Computed values

## ordered Zn0.2Cd0.8S0.4Te0.6 in R3m, rhombohedral
PBEsol results
remark: without LO-TO splitting
maximum zone-center phonon frequency (no LO-TO splitting): 302 cm⁻¹

## ordered PbS0.25Se0.5Te0.25 in Cmmm, orthorhombic
PBEsol results
remark: without LO-TO splitting
maximum zone-center phonon frequency (no LO-TO splitting): 167 cm⁻¹

## RhRuSnZn in F-43m, cubic
PET-OMat-S (machine-learned potential) results
remark: without LO-TO splitting
maximum zone-center phonon frequency (no LO-TO splitting): 197 cm⁻¹

## Cs2K2P2Zn in R-3m, rhombohedral, +1.5% biaxial strain in the (11-20) plane
r2SCAN results
remark: without LO-TO splitting
maximum zone-center phonon frequency (no LO-TO splitting): 405 cm⁻¹

## BaScSe2 in R-3m, rhombohedral
r2SCAN results
remark: without LO-TO splitting
maximum zone-center phonon frequency (no LO-TO splitting): 219 cm⁻¹

## BaPdZn2 in R-3m
PET-OMAD-S (machine-learned potential) results
remark: without LO-TO splitting
maximum zone-center phonon frequency (no LO-TO splitting): 187 cm⁻¹

## Ge2La2ScZr in Immm, orthorhombic
PBEsol results
remark: without LO-TO splitting
maximum zone-center phonon frequency (no LO-TO splitting): 239 cm⁻¹

## Sc2S in P-3m1, +3.6% uniaxial strain along [1-100]
PET-MAD-S 1.6 (machine-learned potential) results
remark: without LO-TO splitting
maximum zone-center phonon frequency (no LO-TO splitting): 324 cm⁻¹

## Ge2Mo3V3 in R32, rhombohedral
MACE-MPA-0 (machine-learned potential) results
remark: without LO-TO splitting
maximum zone-center phonon frequency (no LO-TO splitting): 228 cm⁻¹

## HfMoS3Te in P3m1, trigonal, at 4 GPa
rVV10 results
remark: without LO-TO splitting
maximum zone-center phonon frequency (no LO-TO splitting): 422 cm⁻¹

## MoPt6Ti in P4/mmm, tetragonal
PBEsol results
remark: without LO-TO splitting
maximum zone-center phonon frequency (no LO-TO splitting): 241 cm⁻¹

## Al3RhTiW in Amm2, orthorhombic
PBEsol results
remark: without LO-TO splitting
maximum zone-center phonon frequency (no LO-TO splitting): 379 cm⁻¹